First-principles data

| compound | symmetry | case | theory | remark | result |
|---|---|---|---|---|---|
| anatase TiO2 | - | Co replacing Ti, charge +2, spin 3/2, about C1 symmetry, nucleus: O with 1 Co at 1.76 Å and 2 Ti at 2.02 to 2.08 Å, 1.76 Å from the atom with the most spin | HSE06 | a lower, rearranged state exists | isotropic ¹⁷O hyperfine constant A_iso -7.01 MHz; anisotropic ¹⁷O hyperfine coupling constant b (A∥ = a + 2b) -13.7 MHz; oxygen-17 quadrupole coupling constant (QCC) -4.19 MHz; asymmetry parameter of the electric-field-gradient (EFG) tensor 0.36; local spin population from Voronoi analysis 0.212 electrons; site-projected net spin of s character (PAW sphere) 0.004 electrons |
| CoSi | #198 | added Si atom, having replaced one Co by kick-out, that Co pushed off its site | PBEsol + defect scattering theory | not checked against measurements; only the initial slope, as a whole at.% may add far less; may not be converged with the cell's size; less reliable, as a host atom has left its site | residual resistivity increase per at.% of defects, dilute limit 1520 μΩ cm per at.% |
| dimerized Si(100) (2×1) fully covered by OH/H pairs, one per dimer, with the OH groups in line along one side of the row | - | C atom (in a molecule with no bond to the surface; bonded to 3 H and C) of intact adsorbed SiMe3(OEt), adsorbed at a surface density of 0.85 × 10¹⁴ per cm² | PBEsol ΔSCF on r²SCAN+rVV10 geometries | its lab check passed, but had no case like this; the surface is metastable, as it has a lower form | C 1s BE (vs. E_vac of the adsorbate-free surface, one-point calibration to experiment) 290.21 eV |
| a-In–Ga–Zn–O with cation ratio In:Ga:Zn = 5:1:6 | - | O atom (of a hydroxyl; neighbours Zn at 1.96 Å (which has 4 O), Zn at 1.99 Å (4 O), In at 2.18 Å (4 O); H at 1.008 Å; 1.01 Å from the defect) at interstitial H (charge +1; as a hydroxyl; nearest metals Zn at 2.4 Å, Zn at 2.4 Å, In at 2.6 Å, Ga at 2.7 Å and In at 2.9 Å) | LAK on r²SCAN geometries | such values missed their lab check; a learned potential made the glass | nuclear quadrupole coupling constant C_Q of ¹⁷O -3.91 MHz; EFG tensor asymmetry 0.55 |
| amorphous In-Ga-Zn oxide (In:Ga:Zn = 2:1:2) | - | Ga atom (bonded to 4 O; 3.21 Å from the defect) at an O vacancy holding one H (charge +1; as H on metal; the missing O was bonded to 1 In, 1 Ga and 1 Zn; nearest metals Ga at 1.7 Å, In at 2.3 Å, Zn at 2.4 Å, In at 3.3 Å and Zn at 3.3 Å) | LAK on r²SCAN geometries | such values missed their lab check; a learned potential made the glass | ⁷¹Ga C_Q -14.8 MHz |
| SrF2 | Fm-3m | cleavage on the (110) plane, fluorite-type structure, cut between atomic planes 2.05 Å apart, with Sr and F outermost on both sides | HSE06 on r²SCAN geometries | not checked against measurements | Griffith work of fracture after relaxation in a 1×1 in-plane cell (both fracture surfaces together) 1.137 J m⁻² |
| monoclinic HfO2 | P21/c | Sc on Hf's site, charge +1, spin 1, about C1 symmetry, nucleus: Sc with 7 O at 2.11 to 2.21 Å, part of the defect, 2.16 Å from the atom with the most spin | r²SCAN on HSE06 geometries | not checked against measurements; a lower, rearranged state exists | ⁴⁵Sc quadrupolar coupling constant CQ 8.32 MHz |
| Y_Hf defect near the interface between amorphous HfO2 and the amorphous SiO2 beneath it | - | 0.1 Å into the amorphous HfO2 from interface 2, at a site bonded to 7 O, Fermi level at the VBM of amorphous HfO2, against hcp Y and hcp Hf | r2SCAN | one site in one model; not checked against measurements | defect formation energy E_f for q = -1 2.01 eV |
| gaseous CH2=C=CH2 | - | name: allene | binary-encounter-Bethe (BEB) theory on G0W0 levels//ωB97X-D3(BJ) | not checked against measurements | total electron ionization cross section at 12 eV 0.435 Å²; total electron ionization cross section at 15 eV 1.18 Å²; total electron ionization cross section at 20 eV 2.78 Å²; total electron ionization cross section at 30 eV 5.20 Å²; total electron ionization cross section at 50 eV 7.14 Å²; total electron ionization cross section at 70 eV 7.50 Å² |
| ZB AlN containing 25% calcium and 25% germanium (cation basis) | - | unstressed, disorder represented by a single Al24Ca12Ge12N48 quasirandom cell | r²SCAN+rVV10 | - | effective coordination of N atoms 3.3; mean interatomic distance from N to its bonded neighbors 1.917 Å |
| hydroxylated bixbyite In2O3(111) (3.4 bridging OH nm⁻²) | - | reaction O-InMe2* + H2O2 → O-InMe(OMe)* + H2O (oxidant's insertion; following O-H* + InMe3 → O-InMe2* + CH4; the grafted In is bonded to one O and one OH of the surface), surface cell area 1.78 nm² | r²SCAN+rVV10 | not checked against measurements; a higher saddle may lie on the way; a lower path may exist; other bonds change too; the barrier may be largely the molecule's release from another site | forward reaction barrier from the adsorbed state 1.27 eV; saddle-point energy relative to the separated reactants -0.22 eV; reverse barrier from an intermediate 3.68 eV |
| gas-phase protolysis NbH3Cp2 + CH3OH → NbH2(CH3O)Cp2 + H2 | - | - | ωB97M-V//ωB97X-D3(BJ) | this method missed its lab check on transition metals' reaction enthalpies | reaction enthalpy ΔHr (298 K) -0.2 kJ/mol; Gibbs free energy of reaction at 100 °C and 1 bar 14.1 kJ/mol; Gibbs free energy of reaction at 200 °C and 1 bar 18.0 kJ/mol; Gibbs free energy of reaction at 300 °C and 1 bar 21.5 kJ/mol; Gibbs free energy of reaction at 400 °C and 1 bar 24.9 kJ/mol |
| amorphous In-Ga oxide (In:Ga = 1:2) | - | Ga atom (neighbours O at 1.87, 1.92, 2.13 and 2.18 Å; H at 1.55 Å; nearest metal Ga at 2.87 Å; 1.55 Å from the defect) at an O vacancy holding one H (charge +1; as H on metal; the missing O was bonded to 2 In and 1 Ga; nearest metals Ga at 1.9 Å, In at 2.7 Å, Ga at 3.0 Å, Ga at 3.2 Å and In at 3.2 Å) | LAK on r²SCAN geometries | such values missed their lab check; a learned potential made the glass | ⁷¹Ga C_Q -39.7 MHz; EFG tensor asymmetry 0.48 |
| cubic Sc2O3 | #206 | Al replacing Sc, 6-coordinate Sc site, mean Sc–O bond length 2.12 Å, spin-only moments 1 μB (charge +1) and 0 μB (charge 0), charge 0 in a higher-lying local minimum | HISS + one-dimensional multiphonon theory with HSE06 coupling | from an extrapolated curve; near or past the s-wave limit, so it only shows fast capture; such values missed their lab check badly, and real capture can be far faster | direct nonradiative multiphonon hole capture cross section at T = 300 K, initial charge state 0 5.2e-15 cm² |
| monoclinic HfO2(010) between Pt(111) electrodes | - | Pt atom (bonded to 1 F at 2.24 Å and 9 Pt at 2.65 to 3.02 Å; bonded to the added F; 0.3 Å into the electrode from the electrode's outer plane) at interstitial F (1.9 Å into the monoclinic HfO2(010) from the electrode's outer plane) in a stack | PBEsol ΔSCF on r²SCAN geometries | atoms' shifts narrowly missed their lab check; one small model of the interface | Pt 4f core-level shift relative to the mean binding energy inside the defect-free electrode -0.10 eV; initial-state (IS) core-level shift ΔEIS of Pt 4f, with the mean binding energy inside the electrode of the defect-free system taken as zero -0.14 eV; final-state shift ΔE_final(Pt 4f) from the defect-free electrode-interior average 0.04 eV |
| SnSSe (S/Sn/Se, bottom to top) atop monolayer HfSe2, AbC BaC stacking | - | anion positions in capital letters, lowest plane first, strained to remove the lattice mismatch | HSE06 on r²SCAN+rVV10 geometries | not checked against measurements | zone-center VBM energy with the top-side vacuum level set to zero -5.841 eV; layer 1 character of the valence-band maximum (bottom layer = 1) 100 %; layer 2 character of the valence-band maximum (bottom layer = 1) 0.00 %; E_CBM at M w.r.t. the vacuum above the top surface -4.909 eV; share of the CBM partial charge density in layer 1 from the bottom 16 %; share of the CBM partial charge density in layer 2 from the bottom 84 % |